First-principles data

| formula | symmetry | method | remark | mixing energy relative to CaSnS$_2$ and CaSnSe$_2$ in the P4/mmm structure [meV/atom] |
|---|---|---|---|---|
| Ca$_2$Sn$_2$SeS$_3$ | I4/mmm | MS2 | doubtful: it includes the strain energy of another functional's geometry | 0.902 |